{"formula": "Ga6AlInSe4S4", "sg": "Cm", "xc": "r²SCAN+D3(BJ)", "remark": "doubtful: it includes the strain energy of another functional's geometry", "energy relative to the composition-weighted average of Ga₃AlSe₂S₂ and Ga₃InSe₂S₂ in their P3m1 forms [meV/atom]": -6.795}